Task: estimate the r2SCAN+rVV10 result for the reaction 1/2 I2(g) → I(surface) on Cu(111) slab, initially bare, with I surface coverage of 4.6 atoms per square nanometre (0.66 nm² cell) (remark: this method missed its lab check).
Answer: mean reaction energy (from zero up to this coverage) -2.07 eV and mean reaction energy (from 1.5 per nm² up to this coverage) -2.08 eV

Task: estimate the HSE06//r2SCAN+rVV10 result for the reaction OH(surface) + HF(g) → F(surface) + H2O(g) on reconstructed hydroxylated hexagonal La₂O₃(0001) (OH-terminated) with 2.5 OH/nm² replaced by F (1.20 nm² cell) (remark: not checked against measurements).
Answer: mean reaction energy (from zero up to this coverage) -0.93 eV and mean reaction energy (from 0.8 per nm² up to this coverage) -0.92 eV

Q: What does RPBE//r2SCAN+rVV10 give for the reaction I(g) → I(surface) on initially bare Pt(111), after adsorbing 5.0 I per nm² (0.80 nm² cell) (remark: r2SCAN+rVV10 missed its lab check; r2SCAN+rVV10's magnetism here may be an artefact)?
A: The mean reaction energy (from zero up to this coverage) is -1.93 eV.

Q: What does rev-vdW-DF2//r2SCAN+rVV10 give for the reaction HF(g) → HF(surface, split or whole) on HF/wz-ZnO(101̄0) adsorption system (3.0 molecules nm⁻², initially bare surface) (1.34 nm² cell) (remark: not checked against measurements)?
A: The mean reaction energy (from zero up to this coverage) is -1.55 eV and the mean reaction energy (from 1.5 per nm² up to this coverage) is -1.52 eV.

Q: What does RPBE//r2SCAN+rVV10 give for the reaction Br(g) → Br(surface) on Mo(110) slab, initially bare, with Br surface coverage of 1.2 atoms per square nanometre (0.84 nm² cell) (remark: r2SCAN+rVV10 missed its lab check)?
A: The mean reaction energy (from zero up to this coverage) is -3.45 eV.

Task: estimate the rev-vdW-DF2//r2SCAN+rVV10 result for the reaction HCl(g) → Cl(surface) + 1/2 H2(g) on bare buckled-dimer Ge(100), p(2×2) cell, following chlorine adsorption to 6.3 × 10¹⁴ cm⁻² (1.28 nm² cell) (remark: r2SCAN+rVV10 missed its lab check on metals).
Answer: mean reaction energy (from zero up to this coverage) -1.10 eV

Task: estimate the HSE06//r2SCAN+rVV10 result for the reaction N(surface) + 3/2 Cl2(g) → 3 Cl(surface) + 1/2 N2(g) on initially bare GaN(101̄0) with 4.1 N per nm² removed and 3 Cl put in place of each (0.99 nm² cell) (remark: not checked against measurements; a rebuilt layer, which a real surface needn't reach).
Answer: mean reaction energy (from zero up to this coverage) -5.00 eV

Q: What does r2SCAN+rVV10 give for the reaction HF(g) → F(surface) + 1/2 H2(g) on initially bare AlN(10-10), after adsorbing 8.6 F per nm² (0.93 nm² cell) (remark: not checked against measurements; a rebuilt layer, which a real surface needn't reach)?
A: The mean reaction energy (from zero up to this coverage) is -1.53 eV.

Task: estimate the rev-vdW-DF2//r2SCAN+rVV10 result for the reaction Cl(g) → Cl(surface) on Pd(110) slab, initially bare, with Cl surface coverage of 7.0 atoms per square nanometre (0.86 nm² cell) (remark: r2SCAN+rVV10 missed its lab check; its electronic state is in doubt; r2SCAN+rVV10's magnetism here may be an artefact).
Answer: mean reaction energy (from zero up to this coverage) -3.18 eV

Task: estimate the rev-vdW-DF2//r2SCAN+rVV10 result for the reaction O(surface) + 2 HF(g) → 2 F(surface) + H2O(g) on previously adsorbate-free (110) face of rutile-structure TiO₂ in which 2 fluorine atoms take the place of each of 2.6 oxygen atoms per nm² (1.15 nm² cell) (remark: not checked against measurements; sensitive to the slab's thickness).
Answer: mean reaction energy (from zero up to this coverage) -1.61 eV and mean reaction energy (from 1.7 per nm² up to this coverage) -1.35 eV

Q: What does rev-vdW-DF2//r2SCAN+rVV10 give for the reaction I(g) → I(surface) on (010) face of orthorhombic NiSi (Pnma, b shortest), initially bare, with iodine adsorbed at an areal density of 10.6 atoms nm⁻² (1.13 nm² cell) (remark: not checked against measurements; a rebuilt layer, which a real surface needn't reach; the starting surface has a lower form)?
A: The mean reaction energy (from zero up to this coverage) is -2.13 eV.

Task: estimate the rev-vdW-DF2//r2SCAN+rVV10 result for the reaction HF(g) → F(surface) + 1/2 H2(g) on initially bare Si0.5Ge0.5(100), with buckled dimers (p(2×2)), after adsorbing 9.8 F per nm² (1.23 nm² cell) (remark: r2SCAN+rVV10 missed its lab check on metals; a rebuilt layer, which a real surface needn't reach; one random arrangement of the alloy).
Answer: mean reaction energy (from zero up to this coverage) -1.55 eV

Task: estimate the HSE06//r2SCAN+rVV10 result for the reaction HF(g) → HF(surface, split or whole) on surface-hydroxylated bixbyite In₂O₃(111) (3.4 × 10¹⁴ bridging OH/cm²) after HF uptake of 1.1 × 10¹⁴ cm⁻² (1.78 nm² cell) (remark: not checked against measurements; a rebuilt layer, which a real surface needn't reach).
Answer: mean reaction energy (from zero up to this coverage) -1.42 eV and mean reaction energy (from 0.6 per nm² up to this coverage) -1.46 eV

Task: estimate the RPBE//r2SCAN+rVV10 result for the reaction Cl(g) → Cl(surface) on clean GaAs(110) surface after uptake of 17.7 Cl atoms/nm² (1.35 nm² cell) (remark: r2SCAN+rVV10 missed its lab check on metals; a rebuilt layer, which a real surface needn't reach).
Answer: mean reaction energy (from zero up to this coverage) -2.39 eV

Task: estimate the rev-vdW-DF2//r2SCAN+rVV10 result for the reaction 1/2 Cl2(g) → Cl(surface) on Al(110) slab, initially bare, with Cl surface coverage of 6.7 atoms per square nanometre (0.90 nm² cell) (remark: r2SCAN+rVV10 missed its lab check).
Answer: mean reaction energy (from zero up to this coverage) -2.29 eV and mean reaction energy (from 4.4 per nm² up to this coverage) -2.26 eV

Q: What does rev-vdW-DF2//r2SCAN+rVV10 give for the reaction 1/2 Cl2(g) → Cl(surface) on Ag(100) slab, initially bare, with Cl surface coverage of 3.0 atoms per square nanometre (1.33 nm² cell) (remark: r2SCAN+rVV10 missed its lab check)?
A: The mean reaction energy (from zero up to this coverage) is -1.80 eV and the mean reaction energy (from 0.8 per nm² up to this coverage) is -1.81 eV.

Q: What does r2SCAN+rVV10 give for the reaction O(surface) + 1/2 S2(g) → S(surface) + 1/2 O2(g) on pristine m-HfO₂(1̄11) after substitution of S for 0.8 O/nm² (1.31 nm² cell) (remark: not checked against measurements)?
A: The mean reaction energy (from zero up to this coverage) is 1.20 eV.

Task: estimate the rev-vdW-DF2//r2SCAN+rVV10 result for the reaction HI(g) → I(surface) + 1/2 H2(g) on initially bare NiAl(110), after adsorbing 1.1 I per nm² (0.92 nm² cell) (remark: r2SCAN+rVV10 missed its lab check).
Answer: mean reaction energy (from zero up to this coverage) -1.56 eV

Q: What does RPBE//r2SCAN+rVV10 give for the reaction O(surface) + H2S(g) → S(surface) + H2O(g) on rearranged form of bare β-Ga2O3(010), after replacing 5.1 O per nm² by S (1.37 nm² cell) (remark: not checked against measurements)?
A: The mean reaction energy (from zero up to this coverage) is -0.89 eV and the mean reaction energy (from 2.9 per nm² up to this coverage) is -0.52 eV.

Q: What does RPBE//r2SCAN+rVV10 give for the reaction 1/2 Cl2(g) → Cl(surface) on Ir(111) slab, initially bare, with Cl surface coverage of 5.2 atoms per square nanometre (0.76 nm² cell) (remark: r2SCAN+rVV10 missed its lab check)?
A: The mean reaction energy (from zero up to this coverage) is -1.14 eV and the mean reaction energy (from 3.9 per nm² up to this coverage) is -1.04 eV.

Task: estimate the HSE06//r2SCAN+rVV10 result for the reaction OH(surface) + HF(g) → F(surface) + H2O(g) on hydroxylated rutile SnO2(110), with 4.7 terminal OH and 4.7 bridging OH per nm², after replacing 4.7 OH per nm² by F (1.29 nm² cell) (remark: not checked against measurements; sensitive to the slab's thickness).
Answer: mean reaction energy (from zero up to this coverage) -0.25 eV and mean reaction energy (from 2.3 per nm² up to this coverage) -0.25 eV

Q: What does RPBE//r2SCAN+rVV10 give for the reaction HF(g) → HF(surface, split or whole) on initially bare bixbyite Y₂O₃(111) surface at an adsorbed HF coverage of 3.1 nm⁻² (1.94 nm² cell) (remark: not checked against measurements)?
A: The mean reaction energy (from zero up to this coverage) is -1.99 eV and the mean reaction energy (from 1.5 per nm² up to this coverage) is -1.57 eV.

Q: What does (RPA+rSE)@PBEsol//r2SCAN+rVV10 give for the reaction 1/2 Cl2(g) → Cl(surface) on Cl-terminated Si(111) (one Cl per top Si atom) with 10.4 Cl per nm² additionally adsorbed (1.15 nm² cell) (remark: r2SCAN+rVV10 missed its lab check on metals; a rebuilt layer, which a real surface needn't reach)?
A: The mean reaction energy (from zero up to this coverage) is -1.43 eV.

Task: estimate the RPBE//r2SCAN+rVV10 result for the reaction O(surface) + 2 HF(g) → 2 F(surface) + H2O(g) on surface obtained from clean α-MoO₃(010) by exchanging 3.1 O/nm² for 2 F apiece (1.29 nm² cell) (remark: not checked against measurements; a rebuilt layer, which a real surface needn't reach; the slab may be too thin).
Answer: mean reaction energy (from zero up to this coverage) -0.37 eV and mean reaction energy (from 1.5 per nm² up to this coverage) -0.64 eV